Computed values

We ran r2SCAN meta-GGA on Sr3Sc2O5S in P4/mmm (+1.5% biaxial strain in the (001) plane) and found that its mean atomic volume is 16.5 Å³ per atom.